Co2BeSi (P4/mmm)
functional: r²SCAN
V/N: 9.4 Å3/atom